Crystal  Symmetry  Method  Computed electronic band gap [eV]
Ir3O8  Cmmm  LDA  0.00